Mn5NiRh4 in P4/mmm
functional: r2SCAN + SOC
magnetic anisotropy constant K: 0.18 MJ/m³
magnetocrystalline anisotropy energy: 0.026 meV per magnetic atom
magnetic anisotropy field H_K: 0.25 T
magnetic hardness parameter κ: 0.26
theoretical (BH)_max: 318 kJ/m³

Ga3PtMg2 in No. 194
functional: DFT (r2SCAN)
platinum electric field gradient (V_zz): -8.61 ×10²¹ V/m²
EFG asymmetry (Pt): 0.00

monoclinic WMgO4, Nb replacing W, under the most favorable growth conditions for the defect
functional: r2SCAN with HSE06 band edges
formation energy (charge 0, Fermi level at VBM): 1.86 eV
formation energy (charge -1, Fermi level at VBM): 2.98 eV

TaRhSr4O8 in No. 65, W replacing Ta
functional: r2SCAN with HSE06 band edges
(0/+) thermodynamic transition level above the valence band edge: 2.58 eV
(0/+) thermodynamic transition level below the conduction band edge: 0.92 eV
(-/0) thermodynamic transition level above the valence band edge: 3.03 eV
(-/0) thermodynamic transition level below the conduction band edge: 0.47 eV

Ru2MgO6 in No. 162
functional: DFT (r2SCAN)
Weiss constant θ: -448 K

NaPb2AcSe4 in I4/mmm
functional: r2SCAN+rVV10
Na root mean square displacement (1D RMSD) at 298 K: 0.148 Å
Pb root mean square displacement (1D RMSD) at 298 K: 0.125 Å
Ac root mean square displacement (1D RMSD) at 298 K: 0.097 Å
Se root mean square displacement (1D RMSD) at 298 K: 0.112 Å

Sb(0001) on CoSi2(110) (fluorite structure)
functional: r2SCAN+rVV10
adhesion energy W_ad (capped at twice the metal's surface energy): 0.67 J m-2

WSc2O6 in No. 136, native Sc interstitial, under the most favorable growth conditions for the defect
functional: r2SCAN with HSE06 band edges
remark: further charges may be stable
formation energy with the Fermi level at midgap: 0.29 eV

Fe4MnCuO8 in No. 216
functional: r2SCAN+U
Mn quadrupolar coupling magnitude: 1.62 MHz
highest-frequency Mn NQR line: 0.485 MHz
iron electric field gradient (V_zz): -2.14 ×10²¹ V/m²
EFG asymmetry (Fe): 0.64

Cr4AlAgS8 in No. 216
functional: r2SCAN + SOC
chromium orbital moment m_orb for S ∥ c: -0.017 Bohr magnetons
orbital moment per Cr atom (M ∥ a): -0.016 Bohr magnetons

Ni9Mn2Sc in No. 123
functional: r2SCAN + SOC
manganese orbital moment m_orb for S ∥ c: 0.013 Bohr magnetons
orbital moment per Mn atom (M ∥ a): 0.012 Bohr magnetons

hexagonal Pd2Ge (10-10)/rhombohedral Ni3S2 (01-12)
functional: r2SCAN+rVV10
shortest interatomic distance across the interface: 2.30 Å